Computed values

formula & space group & case & method & remark & result \\
\hline
a 6-atom Ta cluster on W(110) & - & lowest flat-lying form & r2SCAN+rVV10 & - & smallest Ta-Ta separation within the cluster 2.71 Å; minimum distance to surface W atoms 2.57 Å; net Bader charge of the cluster 1.15 e; μ$_{spin}$(cluster), Hirshfeld 1.6 Bohr magnetons; cluster–substrate binding energy excluding the relaxation of the detached cluster (positive = bound) 28.38 eV \\
Bi adatom on a freestanding 1T-phase ZrS$_2$ monolayer & - & - & HSE06 & such sites, shapes and spins missed their lab check & M$_{tot}$ (spin only, q = +2) 1 Bohr magnetons; nearest-neighbour Bi–S distance in charge state +2 2.56 Å; perpendicular height of the Bi atom above the sheet's outermost atomic plane for q = +2 1.86 Å; Bader charge of the Bi atom in charge state +2 1.09 e; nearest-neighbour Bi–S distance in charge state +1 2.58 Å; perpendicular height of the Bi atom above the sheet's outermost atomic plane for q = +1 1.78 Å \\
Ti(CH$_3$C(CH$_2$)CH$_3$)F$_3$ on Al-terminated Al$_3$Ti(110) & - & - & r2SCAN+rVV10//rev-vdW-DF2 & the same calculation in rev-vdW-DF2 missed its lab check & formation energy taking Ti(s), CH$_4$(g), HF(g) and H$_2$(g) as the reference states -3.50 eV \\
gaseous FeS & - & name: iron monosulfide & r2SCAN-D4//ωB97X-D3(BJ) & the triplet is spin-contaminated, so the true gap may differ much & ΔE$_{elec}$(triplet − quintet) 0.89 eV \\
CHCHCHCHCCHC* on Ir(111) & - & - & RPBE//rev-vdW-DF2 & the same calculation in rev-vdW-DF2 missed its lab check & formation energy with CH$_4$(g) and H$_2$(g) as reference states 8.83 eV \\
AlH$_3$(N(CH$_3$)$_3$) adsorbed on Al/Co-terminated CoAl(110) & - & - & rev-vdW-DF2 & this method missed its lab check & adsorption energy E$_{ads}$ (negative = bound) -3.44 eV; formation energy taking Al(s), CH$_4$(g), NH$_3$(g) and H$_2$(g) as the reference states -0.84 eV \\
a-InGaZnO$_4$ (cooling rate 3 K/ps) & - & O atom (bonded to 1 In, 1 Ga and 2 Zn; 3.65 Å from the defect) at interstitial H (charge +1; as a hydroxyl; nearest metals Ga at 2.5 Å, Ga at 2.6 Å, In at 2.6 Å, In at 2.7 Å and In at 2.7 Å) & r2SCAN & not checked against measurements; a learned potential made the glass; without the cell's charged background, about 0.2 eV higher per unit of positive charge; with the core hole its sign may differ & initial-state O 1s binding energy relative to the average for oxygen in the defect-free film 0.25 eV; initial-state O 1s core-level binding energy shift relative to the same atom in the defect-free structure 0.05 eV \\
fcc Al & - & diffusion of interstitial fluorine, path: the lowest for long-range travel & RPBE & the same calculation in PBEsol missed its lab check & lowest principal component of the activation elastic dipole tensor, transition state minus the orientation average of the ground state (positive if the crystal expands) 1.1 eV; middle eigenvalue of ΔP = P$_{saddle}$ − ⟨P$_{ground}$ state⟩, with ⟨ ⟩ the average over orientations (positive for lattice expansion) 2.3 eV; largest principal value of the saddle-point elastic dipole tensor relative to the orientationally averaged ground-state dipole tensor (positive for lattice expansion) 2.4 eV \\
zinc-blende AlAs & F-43m & S on As's site, charge +1, no free-carrier scattering & PBEsol (partly with r2SCAN force constants) + T-matrix and Boltzmann transport & the same calculation in r2SCAN missed its lab check on dopants that give free carriers; the defect's scattering is probably a little low & defect concentration n$_d$ that lowers κ$_L$ by 10% at 300 K 1.9e+19 per cm³; defect concentration n$_d$ that lowers κ$_L$ by 50% at 300 K 3.3e+20 per cm³ \\
the reaction Ru(CH3C(CH)C(CH2)CH3)* → Ru* + CH3C(CH)C(CH2)CH3* on Ru(0001) & - & - & optB88-vdW//rev-vdW-DF2 & the same calculation in rev-vdW-DF2 missed its lab check & forward barrier E$_a$,fwd, referenced to the adsorbed reactant 0.27 eV \\
cubic Ta & Im$\bar{3}$m, cubic & silver at a substitutional site (AgTa) & PBEsol + defect scattering theory & - & residual resistivity increase per at.% of defects, dilute limit 3.91 μΩ cm per at.% \\
180° polarization domain wall on (10$\bar{1}$0) in wurtzite-structure Al$_{0.750}$Mg$_{0.167}$Ta$_{0.083}$N & - & IDB* zigzag inversion boundary, a single random decoration of 216 lattice sites & PBEsol on r2SCAN+rVV10 geometries & not checked against measurements & σ$_{DW}$ 181 mJ/m²; mean DW migration barrier, planar wall, per step 295 mJ/m² \\
amorphous Al2O3 on amorphous InGaZnO4 & - & Al atom (bonded to 3 O at 1.75 to 1.78 Å and 1 N at 1.83 Å; bonded to the added N; 0.5 Å into the amorphous Al2O3 from the interface) at an O vacancy with added N (charge 0; spin moment 1 μB; 0.6 Å into the amorphous InGaZnO4 from the interface) in a stack & HSE06 & one small model of the interface & ground-state IAO charge of Al 1.26 e \\
interstitial O in a stack of amorphous ZrO2 between TiN(001) electrodes & - & 3.2 Å inside the electrode from interface 1, 8.6×10¹³ per cm² & HSE06 & one site in one model; far spins add noise; not checked against measurements & formation energy at the Fermi energy of the electrode, using the O$_2$ molecule as the chemical potential reference 1.57 eV \\
clean strained-Si (001) surface (2×1, +1.5% in-plane strain) & - & reaction Ga (second layer) + Si (top layer) → Ga (top layer) + Si (second layer) (direct exchange between the top two layers; the two bonded atoms swap places directly, with no adatom or vacancy to help), in-plane supercell area 2.44 nm² & RPBE//r2SCAN+rVV10 & not checked against measurements; a bare dimer is flat rather than buckled in some state; on this stretched face a flat dimer may be lower & reaction energy (ΔE$_{rxn}$) -0.44 eV; reaction energy to the product, at the best site found -0.58 eV \\
B diffusion along the Σ11 (113)[1-10] symmetric tilt grain boundary in fcc Rh & - & - & PBEsol & the same calculation in r2SCAN missed its lab check & solute segregation energy from the preferred site in bulk rhodium (negative for binding) -0.98 eV \\
amorphous phase of Al$_3$O$_3$N & - & reaction Al-O + H2O → Al-OH + H-O of one molecule with one Al-O bond, one 1.85 Å Al-O bond singled out for a low TS, attacked Al center bearing 4 O and 1 N, outgoing O attached to 3 Al with its other bonds 132° and 139° from the one that breaks & PBE0-D3(BJ) on r2SCAN+rVV10 geometries & a learned potential made the glass & calculated band gap at Γ of the host cell before the molecule is added 5.35 eV; calculated Γ-point electronic gap of the cell in the initial state (molecule in place, not yet reacted) 5.29 eV; calculated Γ-point band gap of the product supercell 5.49 eV \\
reaction [Al(H$_2$O)$_6$]³⁺ + CO$_3$²⁻ ⇌ [Al(HCO$_3$)(OH)(H$_2$O)$_4$]⁺ + H$_2$O in aqueous solution & - & ligand, in any protonation state: carbonate & ωB97M-V/SMD//B3LYP-D4 with 12 explicit outer waters & this method missed its lab check; the method's mean absolute error on like measurements is 1.8 log units & binding constant expressed as log10 K at 25 °C 9.4; standard reaction Gibbs energy at 25 °C -53.6 kJ mol⁻¹ \\
GaN(0001) (0.75 ML OH and 0.25 ML H$_2$O filling the Ga top sites) + 7.6 HF adsorbed per nm² & - & 1.05 nm² slab cell & r2SCAN+rVV10 & a rebuilt layer, which a real surface needn't reach; the polar slab has an unscreened field; the starting surface has a lower form & mean QTAIM (Bader) atomic charge in the starting surface, surface O subsequently bonded to 1 added H -1.27 e; mean atoms-in-molecules (AIM) Bader charge after the modification for surface O having 1 added H in its coordination shell -1.28 e \\
hexagonal Si & P6$_3$/mmc, hexagonal & Ge_Si at the (0001) I3 (T2) stacking fault, in the q = 0 charge state & HSE06 on r2SCAN geometries (VASP) & not checked against measurements & E$_{seg}$ at the site nearest the fault plane, negative for binding -0.004 eV \\
orthorhombic TiSi & Pnma, orthorhombic & unsupported 0.33-nm-thick nanosheet with (100) faces, made, 4 atomic planes, both surfaces ending in Ti 0.86 Å above the adjacent Si plane as cut & PBEsol on rescaled r2SCAN geometries & - & g(E$_F$), electronic density of states per atom at the Fermi level 0.489 states/(eV atom) \\
CH$_3$N* → CH$_2$N* + H* on the Si-terminated CoSi$_2$(111) surface & - & - & harmonic transition-state theory on r2SCAN+rVV10//rev-vdW-DF2 & the same calculation in rev-vdW-DF2 missed its lab check on barriers & log10(k$_f$/s⁻¹) at 200 °C 6.6; log10(k$_f$/s⁻¹) at 300 °C 7.5; log10(k$_f$/s⁻¹) at 400 °C 8.2; log10 of the site-normalized backward rate constant in s⁻¹ at unit coverages, 300 °C 4.6 \\
initial intermediate in the rupture of the Si-N bond of Si(OH)3-NHSi(OH)3, a molecular model of silicon nitride, by the OH⁻ anion in water & - & 3 further explicit waters, etchant at 1 mol/L, associative path; at this point: adduct & B3LYP-D4/C-PCM & - & silicon–nitrogen separation along the bond to the leaving group 1.754 Å \\
orthorhombic TiSi$_2$ & Fddd, orthorhombic & interstitial sulfur (S$_{\mathrm{i}}$), most stable configuration, S on the site of a displaced Si atom, 5 Ti and 4 Si neighboring S, host Si left off lattice positions, relative to S$_2$ gas & r2SCAN & not checked against measurements & heat of solution without zero-point correction 1.63 eV; ZPE-corrected solution energy 1.66 eV \\